Computed values

- beta-Ga2O3 (C2/m), Be on Ga's site next to C on O's site, charge 0, spin 1/2, on the Ga site with 4 O at a mean 1.84 Å and the O site with 3 Ga at a mean 1.87 Å, about C1 symmetry, nucleus: Ga with 4 O at 1.92 to 2.19 Å and 1 C at 1.99 Å, 1.99 Å from the atom with the most spin: DD-PBE0 on HSE06 geometries (remark: this charge is never the stable one) ⁶⁹Ga quadrupole coupling constant -45.5 MHz, net unpaired spin inside the atomic Voronoi polyhedron 0.005 electrons
- wurtzite GaN (#186), Rh(Ga), charge 0, spin 1, about C3v symmetry, nucleus: Ga with 4 N at 1.94 to 1.95 Å, 6.39 Å from the atom with the most spin, mean of 6 alike: r²SCAN on HSE06 geometries ⁶⁹Ga quadrupole coupling constant 3.08 MHz, net unpaired spin inside the atomic Voronoi polyhedron 0.001 electrons